Calculated properties

BiAsTe3 [No. 160] by HSE06+D3 → formation enthalpy -0.10 eV atom⁻¹